First-principles data

SiO₂/Si(001) stack (structure 3), Si atom (bonded to 4 Si at 2.35 to 2.57 Å; 2.1 Å from the defect's centre; 7.7 Å into the Si from the interface) at a Si vacancy (charge -2; 8.8 Å into the Si from the interface) in a stack by r2SCAN ΔSCF on HSE06 geometries (remark: atoms' shifts narrowly missed their lab check; one small model of the interface; the carrier is trapped on other atoms nearby; the frozen core made Si's shifts 12% too large in test molecules) -> core-level Si 2p binding-energy shift (relative to the mean line inside the Si without the defect) -0.89 eV